a shorted capacitor of polar (Pca21) Hf0.5Zr0.5O2 (001) between Ti-ended TiN(111) electrodes, 8 cation planes thick, ordered alloy, rock-salt TiN strained to fit the film, abrupt single-domain model, polarization counted from cubic fluorite, polarized from bottom to top, with one added O atom in the top electrode, one per 79 Å², neutral cell
functional: spin-polarized r2SCAN+rVV10 on geometries relaxed without spin
remark: not checked against measurements; an electrode reconstructed; the defect may be spread over several sites; the film became distorted at an interface
added-O formation energy with O2 at 0 K as reference, no corrections: -5.02 eV